1. amorphous-phase InGaZnO4, O atom (bonded to 1 In and 3 Zn at 1.96 to 2.17 Å), defect-free, quenched sample 6: HSE06 on r2SCAN geometries (remark: such values missed their lab check; a learned potential made the glass) C_Q(¹⁷O) -1.37 MHz